Computed values

| compound | space group | case | theory | result |
|---|---|---|---|---|
| NbN | - | (10-10)-oriented film, about 8 Å thick, with Ta for the outermost Nb | PW91 | density of states N(E) averaged over approximately EF ± 0.2 eV 0.474 states/eV per atom |
| ZrCuSiAs | No. 129 | (100) surface, 5.5 Å film | RPBE | density of states N(E) averaged over approximately EF ± 0.2 eV 0.599 states/eV per atom |
| bcc Fe | Im-3m | (001) surface, 14.2 Å film | PBEsol | density of states N(E) averaged over approximately EF ± 0.2 eV 1.127 states/eV per atom; spin polarisation near the Fermi level -0.43 %; maximum spin magnetic moment on a single atom 2.884 Bohr magnetons |
| Ti6CN5 | No. 12 | (010) surface, 4.5 Å film | PBE | density of states N(E) averaged over approximately EF ± 0.2 eV 0.420 states/eV per atom |
| NbSnS4 | No. 10 | freestanding sheet, 4 layers | PBE | density of states N(E) averaged over approximately EF ± 0.2 eV 0.426 states/eV per atom |
| CaGa | Cmcm | (100) surface, 7.9 Å film | PBE | density of states N(E) averaged over approximately EF ± 0.2 eV 0.586 states/eV per atom |
| monoclinic CoGe | No. 12 | (010) surface, 9.3 Å film | LDA | density of states N(E) averaged over approximately EF ± 0.2 eV 0.815 states/eV per atom |
| rock-salt HfN | No. 225 | - | PW91 | density of states N(E) averaged over approximately EF ± 0.2 eV 0.310 states/eV per atom; ⟨vF⟩ 10.70 10⁵ m/s |